Calculated properties

[HSE12s] Mg4Ru2CuAg (P4/mmm), 3 + 3 superlattice: density of states within about 0.4 eV of the Fermi energy = 0.335 states/eV per atom
[RS-DDH+SOC] t-ZrO2: theoretical E_g = 6.0 eV [observed: band gap 5.8 eV (tetragonal)]
[DFT (PBEsol)] AlVO4 (Fd-3m): formation enthalpy = -2.5 eV atom⁻¹
[OFR2] NaLaNiCuAs2 (P3m1), 1 + 1 superlattice: theoretical E_g = 0.0 eV